Task: estimate the r2SCAN+U result for Sr₄NiSb₃O₁₂ (Im-3m).
Answer: permittivity at 633 nm (ε1) 2.3 and permittivity at 633 nm (ε2) 1.4

Task: estimate the r²SCAN result for Ca₃LaGa₂ (Pmc2₁).
Answer: permittivity at 633 nm (ε1) -6.0 and permittivity at 633 nm (ε2) 18

Q: What does r²SCAN give for Ni₄Rh₄Zn (I4/mmm)?
A: The permittivity at 633 nm (ε1) is -19 and the permittivity at 633 nm (ε2) is 28.

Task: estimate the r²SCAN result for ordered Ta₁.₅Nb₁.₅Ru (Immm).
Answer: permittivity at 633 nm (ε1) -2.4 and permittivity at 633 nm (ε2) 25

Q: What does r²SCAN give for Ba2AuGa5 (Cmcm)?
A: The permittivity at 633 nm (ε1) is 4.7 and the permittivity at 633 nm (ε2) is 23.

Q: What does r²SCAN give for CaLaPt₂Zn₂ (P-3m1)?
A: The permittivity at 633 nm (ε1) is -8.7 and the permittivity at 633 nm (ε2) is 14.

Q: What does r²SCAN give for TiW4B6 (Cmmm)?
A: The permittivity at 633 nm (ε1) is -8.8 and the permittivity at 633 nm (ε2) is 22.

Q: What does r²SCAN give for Y₆MgS₈ (Fm-3m)?
A: The permittivity at 633 nm (ε1) is -1.8 and the permittivity at 633 nm (ε2) is 2.1.

Task: estimate the r²SCAN result for Sr₂PdAl₂ (C2/c).
Answer: permittivity at 633 nm (ε1) -3.9 and permittivity at 633 nm (ε2) 16

Task: estimate the r²SCAN result for ordered Sr₀.₅Ca₀.₅Mg₂ (F-43m).
Answer: permittivity at 633 nm (ε1) -14 and permittivity at 633 nm (ε2) 5.4

Q: What does r²SCAN give for Ta₈W₂Mo (C2/m)?
A: The permittivity at 633 nm (ε1) is -0.04 and the permittivity at 633 nm (ε2) is 18.

Task: estimate the r²SCAN result for La₃Rh₄In₄ (Immm).
Answer: permittivity at 633 nm (ε1) -1.2 and permittivity at 633 nm (ε2) 22